Calculated properties

Calculations on BaCu2Se2 (I4/mmm) with optB86b-vdW yield a total magnetic moment per atom of 0.00 Bohr magnetons per atom.
With r2SCAN+rVV10, we obtain for YH2Cl (R-3m) a formation enthalpy of -1.45 eV atom⁻¹.
Calculations on ThNiAl2 (Pmma) with DFT-PBEsol yield an average volume per atom of 18.4 A^3/atom.
Calculations on SrPd₂AuZn₂ (Cmmm) with DFT-r2SCAN yield a formation enthalpy of -0.64 eV atom⁻¹.
Calculations on TeI₂ (Pnma) with r2SCAN+rVV10 yield a formation enthalpy of 0.08 eV atom⁻¹.
With DFT-r2SCAN, we obtain for UPtSi (Pnma) (no spin) a theoretical density of 13.98 g cm⁻³, an atomization energy per atom of 5.92 eV atom⁻¹ and a Fermi-level density of states of 1.825 per eV per atom.
Calculations on Eu2SiS4 (P21/m) with DFT-PBE yield a formation enthalpy of -1.54 eV atom⁻¹.
Calculations on CaCdCr₄Te₈ (F-43m) with r2SCAN fit to orders, Monte Carlo yield a Curie temperature from exchange parameters fitted to energies of magnetic configurations of 241 K.
Calculations on CsTl₄F₅ (P4/n) with DFT-r2SCAN yield a theoretical density of 7.67 g cm⁻³, a signed distance to the hull of all other phases (positive above) of 28 meV/atom and an atomization energy per atom of 3.39 eV atom⁻¹.
With r2SCAN+U, we obtain for SrPb3Mn4O4(BO3)4 (Pm) a modulus of rigidity of 43 GPa and a Young's modulus of 111 GPa.
Calculations on Ca₂FeO₃ (P-3m1) with r2SCAN+U yield a formation enthalpy of -2.65 eV atom⁻¹.
With r2SCAN+U, we obtain for CoCrO3 (R-3) a computed band gap E_g of 2.37 eV.